Crystal; Space group; Case; Theory; Remark; Highest stable charge [e]; Lowest stable charge [e]
rhombohedral Bi2Se3; R-3m; Nb on Bi's site; r²SCAN+rVV10 with HSE06 band edges; "a further charge may be stable; this method missed its lab check"; 2; 0.00